{"formula": "W grown on W(110) by thermal Cp2WH2/H2 ALD", "case": "doses: 10 Pa for 2 s then 100 Pa for 10 s, with 5 s purges", "xc": "a mean-field microkinetic model on optB88-vdW//rev-vdW-DF2 (worse than guessing on published processes)", "remark": "this model missed its lab check; the precursor already loosens a ligand as it lands; the model has no sink for the precursor's carbon, so any that stays limits growth; no growth of W, with solid C favoured; that may be false, as this functional puts deposition too far uphill", "net W GPC at 100 °C [atoms/nm²]": 0.00, "net W GPC at 200 °C [atoms/nm²]": 0.00, "net W GPC at 300 °C [atoms/nm²]": 0.00}